Q: What does r²SCAN give for NbSbO4 (Pnna)?
A: The elastic shear modulus is 33 GPa and the Young modulus is 89 GPa.

Task: estimate the r²SCAN+rVV10 result for AlGa2S4 (P63/mmc).
Answer: net magnetic moment μ 0.0 μB/atom